Calculated properties

orthorhombic LaSeO in Cmce
functional: PBEsol
highest zone-centre vibration of the computed cell: 478.6 cm⁻¹

cubic ZnSr2SeO6 in Fm-3m
functional: r2SCAN
highest zone-centre vibration of the computed cell: 731.5 cm⁻¹

tetragonal Ba2SeS in P4/mmm
functional: HSE06
highest zone-centre vibration of the computed cell: 177.0 cm⁻¹

monoclinic In2Sb2TeS3Se2 in Pm
functional: PET-OMat-S+D3(BJ) (machine-learned potential)
highest zone-centre vibration of the computed cell: 318.7 cm⁻¹

orthorhombic Ag5Ti3 in Amm2
functional: HSE12
remark: doubtful
highest zone-centre vibration of the computed cell: 221.2 cm⁻¹
energy of mixing from Ti and Ag in the P63/mmc structure: 104.9 meV/atom

tetragonal AgMgKTe2 in I-4m2
functional: HSE06
highest zone-centre vibration of the computed cell: 253.2 cm⁻¹

MgYNi2Ga2 in C2/m
functional: PET-OMat-S (machine-learned potential)
highest zone-centre vibration of the computed cell: 291.1 cm⁻¹

triclinic In2Zn2Ag2TeSe5 in P1
functional: r2SCAN
highest zone-centre vibration of the computed cell: 228.0 cm⁻¹
energy of mixing from AgZnInTe3 and AgZnInSe3 in the Cm structure: 5.795 meV/atom